DFT results

Compound & Case & Theory & Remark & IAO partial charge on O in the ground state [e] \\
\hline
SiO2 on Si(001) (model 3) & O atom (bonded to 2 Si at 1.63 to 1.64 Å with an angle of 132°; 2.5 Å from the defect's centre; 2.8 Å into the amorphous SiO2 from the interface) at an O vacancy (charge 0; 2.7 Å into the amorphous SiO2 from the interface) in a stack & HSE06 hybrid DFT & one small model of the interface & -0.92 \\
HfSiO4 on Si(001) & O atom (bonded to 1 Si at 1.62 Å and 1 Hf at 1.97 Å with an angle of 136°; 7.4 Å into the amorphous HfSiO4 from the interface) in a stack & HSE06 hybrid DFT & one small model of the interface & -0.85 \\